Computed values

Within HSE06 hybrid DFT, triclinic C₃₀H₃₆B₂O₄ [#2] is found to have a calculated band gap of 3.93 eV.
Sr2PbCdCl8 [P2/m] was studied in r²SCAN+rVV10, where its nearest neighbours (Cd–Cl) equals 2.64 Å, its nearest neighbours (Pb–Cl) equals 2.85 Å and its nearest neighbours (Sr–Cl) equals 2.86 Å.
Within r²SCAN+rVV10, triclinic C₃₄H₄₂Cl₂N₂ [#2] is found to have an energy above hull of 142 meV/atom, a cohesive energy of 4.76 eV/atom and a density of 1.35 g/cm³.
Within r2SCAN meta-GGA, ScHfGaGe3 [Amm2] is found to have an absorption of a small sphere in water (400 to 700 nm) of 12 μm²/μm³ and an absorption of a small sphere in water (700 to 1350 nm) of 5.3 μm²/μm³.